binary-encounter-Bethe (BEB) theory on Hartree-Fock orbitals with an ωB97M-V threshold run on gaseous LaF, name: lanthanum monofluoride (remark: not checked against measurements; its ionization threshold is unsure; Hartree-Fock's electronic state may differ from DFT's; spin-contaminated) finished: total electron impact ionisation cross-section at 8 eV = 2.50 Å², total electron impact ionisation cross-section at 10 eV = 4.03 Å², total electron impact ionisation cross-section at 12 eV = 5.09 Å², total electron impact ionisation cross-section at 15 eV = 6.08 Å², total electron impact ionisation cross-section at 20 eV = 7.19 Å², total electron impact ionisation cross-section at 30 eV = 8.08 Å²